| formula | case | method | remark | r(I-Sc) at the TS, bond formed [Å] | r(H-F) at the TS, bond formed [Å] | interatomic H-I distance in the activated complex (bond cleaved by the reaction) [Å] | ω$_{imag}$ at the TS, lower bound on its absolute value [1/cm] |
|---|---|---|---|---|---|---|---|
| ScF3(100) at its fivefold site | ligand transfer F* + HI → I* + HF, which hands I to a top Sc atom (originally bonded to 5 F), 1.62 nm² cell | r2SCAN+rVV10 | the saddle covers only a later part of the step; the saddle may be that of another motion | 2.90 | 0.93 | 3.72 | 142 |